At the revTPSS level, Sc₂In₂Al₃GaO₁₂ (space group R3) (remark: doubtful: it includes the strain energy of another functional's geometry) shows an excess enthalpy over a mechanical mixture of R3 ScInAl₂O₆ and R3 ScInGa₂O₆ of 3.516 meV per atom.
At the LDA level, ScInAlGaO₆ (space group R3) (remark: doubtful: it includes the strain energy of another functional's geometry) shows an excess enthalpy over a mechanical mixture of R3 ScInAl₂O₆ and R3 ScInGa₂O₆ of 1.135 meV per atom.